Calculated properties

Formula & Space group & System & Theory & Result \\
\hline
Rb3FeO3 (rubidium iron oxide) & C2/m & Sn_Fe, 1 of 6 replaced & HSE06 & lattice parameter a 7.474 Å; cell length b 11.67 Å; cell length c 6.853 Å; ⟨d_NN⟩ (dopant site, 4-fold coordination) 2.060 Å; ΔV/V (per-atom volumes) 1.891 % \\
Hf-Zr-Ru compound Hf3ZrRu4 & Pmmm & - & r2SCAN & lattice parameter a 3.243 Å; cell length b 4.573 Å; cell length c 9.148 Å \\
wurtzite ZnS & P63mc & substitutional vanadium impurity at the zinc site, 1 of 24 replaced & r2SCAN & lattice parameter a 3.817 Å; cell length c 6.239 Å; ⟨d_NN⟩ (dopant site, 4-fold coordination) 2.396 Å; ΔV/V (per-atom volumes) 0.490 % \\
Zr3Sb4 (zirconium antimonide) & I4/mmm & Hf_Zr (14-fold site), 1 of 15 replaced & r2SCAN & lattice parameter a 3.853 Å; cell length c 22.44 Å; ⟨d_NN⟩ (dopant site, 14-fold coordination) 3.385 Å; ΔV/V (per-atom volumes) -0.141 % \\